Q: What does vdW-DF3-opt1 give for Cu1 Se1 Y2(100) (space group Cmcm, orthorhombic) (t_film = 3.9 Å)?
A: The density of states N(E) averaged over approximately E_F ± 0.2 eV is 1.146 states/eV per atom.

Task: estimate the r2SCAN+SOC result for the Al_Zn defect in Ba1 Pt1 Zn1 (space group P63/mmc, hexagonal) (dopant: Al, 25%).
Answer: density of states N(E) averaged over approximately E_F ± 0.4 eV 0.495 states/eV per atom

Q: What does r2SCAN meta-GGA give for Al4 Cu2 Ti1 (space group R3m, rhombohedral)?
A: The volume per atom is 14.8 Å³/atom.

Task: estimate the HSE06 hybrid DFT result for Al3 Cu2 Ta3(11-20) (space group P3m1, trigonal) (t_film = 4.4 Å) (remark: doubtful: it includes the strain energy of another functional's geometry).
Answer: surface energy σ 1.71 J/m2

Q: What does PBEsol+DMFT give for the Ni_Li defect (site 2 of 2) in Co1 Li2 S4 Sn1 (space group Pc, monoclinic) (1 out of 8)?
A: The largest paramagnetic-state d-shell local moment at long times is 2.786 μB and the maximum short-time (τ = 0) d-shell moment is 2.836 μB.

Task: estimate the DFT (PBEsol) result for Cs2 Sb1 Tl1(010) (space group Imm2, orthorhombic) (t_film = 9.4 Å).
Answer: calculated direct gap E_g,dir 0.504 eV

Task: estimate the r2SCAN meta-GGA result for a 2D form of tungsten(VI) dichloride dioxide (space group Cc, monoclinic) (1-layer).
Answer: ionization energy 8.39 eV

Q: What does rVV10 give for a sheet of ZrS2 (space group R-3m) (3 layers)?
A: The m_e* is 0.49 m_e.

Task: estimate the HSE06 hybrid DFT result for HfTaPd6 (space group P63/mmc).
Answer: density of states N(E) averaged over approximately E_F ± 0.4 eV 0.222 states/eV per atom

Task: estimate the r2SCAN meta-GGA result for the As_Se defect (site 2 of 2) in ordered MgSe0.5Te0.5 (space group Cm, monoclinic) (1 out of 12).
Answer: substitutional energy 2.85 eV

Task: estimate the PET-MAD-S 1.6 (machine-learned potential) result for Ge3 Si1 Ti1 W1 (space group C2, monoclinic).
Answer: lowest optical phonon frequency at Γ (imaginary shown as negative) 108.2 cm^-1

Q: What does SevenNet-l3i5 (machine-learned potential) give for the Eu_Sr defect (next to 12 Rh and 6 Zn) in Rh5 Sr2 Zn5 (space group Pmmm, orthorhombic) (1 out of 4)?
A: The substitutional energy is -0.26 eV.